DFT results

formula  space group  case  method  density of states within about 0.2 eV of the Fermi level [states/eV per atom]  shear modulus (Hill average) [GPa]  Young's modulus (Hill average) [GPa]  Poisson's ratio (Hill average)  longitudinal speed of sound in a polycrystal [km/s]  transverse speed of sound in a polycrystal [km/s]
Au2GaGe2  Cmc21  on the lattice of Au2GaSn2  DFT (PBEsol)  0.299  18.78  46.92  0.249  2.565  1.483